DFT results

r2SCAN with independent particles and HSE06's gap, at 589 nm predicts that ScIn3Br6 in R-3 (gap: HSE06, wavelength: 589, thickness: 500) has a refractive index n at 589 nm (below the direct band gap) of 2.33 and a double refraction at 589 nm (if that is longer than the direct-gap wavelength) of 0.040.
r2SCAN with independent particles and HSE06's gap, at 589 nm gives LuAlF6 in R-3 (gap: HSE06, wavelength: 589, thickness: 500) a refractive index n at 589 nm (below the direct band gap) of 1.40 and a double refraction at 589 nm (if that is longer than the direct-gap wavelength) of 0.000.